| Crystal | Symmetry | System | Method | Remark | Result |
|---|---|---|---|---|---|
| cubic N1 Zr1 | Fm3̄m | fully relaxed (111)[1̄1̄2] shear deformation | r2SCAN | past the first instability in r2SCAN | frequency of the softest non-translational phonon mode in a small supercell under 21% shear strain (negative values denote imaginary modes) -1.00 THz |
| rutile TiO2 with 1 In for Ti and 1 Cl for O in 16 formula units | - | lowest arrangement found, stress-free, space group Cm, the ideal rutile cell's axes a ≤ b | PBEsol on r2SCAN+rVV10 geometries | not checked against measurements; the rutile cell can't hold a distortion that may lower it | a-axis Born effective charge averaged over the Ti atoms 5.76 e; site-averaged b-axis Born effective charge of titanium 5.71 e; site-averaged BEC of Ti along c 7.19 e; a-axis Born effective charge averaged over the In atoms 3.92 e; site-averaged b-axis Born effective charge of indium 3.93 e; site-averaged BEC of In along c 4.12 e |
| cubic ordered Ga₀.₈₇₅Al₀.₁₂₅As | F4̄3m | Cu at the Ga position (CuGa), atomically ordered alloy, substitution at the 4a Wyckoff site, 4 neighbouring As atoms, average site–As distance 2.46 Å, atoms exchanged with the pure elements | r2SCAN with HSE06 band edges | not checked against measurements | defect formation energy at mid-gap 1.67 eV; favored charge state for the Fermi level at the gap center -2 e |
| reaction Al(N(CH3)2)Cl* → Al(N(CH3)2)* + Cl* on Al/Cu-terminated η2-CuAl(001) (axes b < c < a) | - | - | RPBE//rev-vdW-DF2 | - | activation energy from the adsorbed reactant 0.76 eV |
| bare bixbyite In2O3(111) | - | etch step CCl4(g) → CCl3 (near the surface, with no covalent bond to it) + Cl (on 2 In), where the CCl3 is held as a cation (CCl4 breaking its C-Cl bond), 1.78 nm² cell | transition-state theory on rev-vdW-DF2//r2SCAN+rVV10 | not checked against measurements | log10 of the forward rate per vacant site (s⁻¹) from the gas at a reactant partial pressure of 1 Torr and 250 °C 3.0; log10 of the forward rate per vacant site (s⁻¹) from the gas at a reactant partial pressure of 1 Torr and 600 °C 2.8; log10 of the forward rate constant (s⁻¹) at 25 °C, starting from the adsorbed reactant 3.5; log10 of the forward rate constant (s⁻¹) at 250 °C, starting from the adsorbed reactant 7.6; log10 of the forward rate constant (s⁻¹) at 600 °C, starting from the adsorbed reactant 9.7 |
| bare rutile SnO2(110) | - | ordered monolayer of the phosphonic acid C11H25O3P (R-PO(OH)2 → RPO3H* + H*, R = undecyl, H* on a surface anion), 2.33 molecules per nm², 1 per cell | r2SCAN+rVV10 on rev-vdW-DF2 geometries | not checked against measurements; sensitive to the slab's thickness; protons moved, so the layer isn't quite the equation's product | SAM formation energy per molecule vs the unfunctionalized surface and gas-phase precursor (negative if exothermic) -5.03 eV |
| In1 P1 | - | As at the In position (AsIn), charge +1, spin 1/2, about Td symmetry, nucleus: In with 4 P at 2.55 to 2.56 Å, 4.93 Å from the atom with the most spin, mean of 6 alike | HSE06 | the isotropic part lacks core polarization | A(¹¹⁵In) principal value (smallest in magnitude) 3.92 MHz; A(¹¹⁵In) principal value (second largest in magnitude) 4.01 MHz; A(¹¹⁵In) principal value (largest in magnitude) 4.34 MHz |
| a 2-atom Fe cluster on W(110), with half a layer of O in threefold hollows (2×1) | - | lowest form found, including any reaction with the surface | RPBE | the same calculation in r2SCAN+rVV10 missed its lab check; it reacts with the surface, and a lower structure may well be missing | binding energy per atom relative to isolated adatoms (positive = bound) 0.17 eV; energy per atom relative to the bulk metal 1.14 eV; binding energy per atom relative to free atoms (positive = bound) 3.13 eV |
| dissociation of adsorbed HCOOH to adsorbed HCO and OH on the Ru(0001) surface with CH₃ preadsorbed at a coverage of 5.9 nm⁻² | - | surface cell area 1.02 nm² | harmonic transition-state theory on r2SCAN+rVV10//rev-vdW-DF2 | the same calculation in rev-vdW-DF2 missed its lab check on clean surfaces' barriers | log10 of the forward rate constant in s⁻¹ at 200 °C 9.5; log10 of the forward rate constant in s⁻¹ at 300 °C 10.0; log10 of the forward rate constant in s⁻¹ at 400 °C 10.3 |
| 4H-SiC | - | Al-Ti pair (AlSi–TiSi), 4H polytype, charge state -1, first Si site: 4 C neighbours at 1.89–1.90 Å, second Si site: 4 C neighbours at 1.88–1.89 Å | r2SCAN | - | Bader partial charge q on one carbon atom lying 1.2 Å from the defect center -2.51 e; average Bader charge of 2 C atoms 2.5 Å from the defect center (lower-valued of 2 types at that distance) -2.79 e; average Bader charge of 2 C atoms 2.5 Å from the defect center (higher-valued of 2 types at that distance) -2.53 e; Bader partial charge q on one silicon atom lying 2.7 Å from the defect center 2.75 e; partial charge q from Bader analysis of one C atom 3.4 Å away from the defect center, the lower in signed value of 2 types there -2.78 e; partial charge q from Bader analysis of one C atom 3.4 Å away from the defect center, the higher in signed value of 2 types there -2.53 e |
| hydroxylated (1̄11) surface of monoclinic HfO₂ with 2.3 terminal OH/nm² and 2.3 bridging OH/nm² | - | band of the antisymmetric deformation of CH3 bonded to In (4 modes per cell) at the reacting site after the step O-H* + InMe3 → O-InMe2* + CH4, cell area 1.3 nm² | PBEsol | not checked against measurements; another conformer than in r2SCAN+rVV10; noisy force constants; the product may have lower forms | I_IR per cell (E ⊥ surface) 2.3 km/mol |
| bare anatase TiO₂(001) | - | etch step CHF3(g) → CF2 (near the surface, with no covalent bond to it) + F (on 1 Ti) + H (on 1 O), with the surface's Ti-O parted (CHF3 breaking its C-F bond), 1.28 nm² surface cell | r2SCAN+rVV10 | the surface is metastable, as it has a lower form | zero-point energy change upon adsorption prior to reaction 0.04 eV; zero-point contribution to the reaction energy, referenced to the separated reactants and taken to the product -0.10 eV |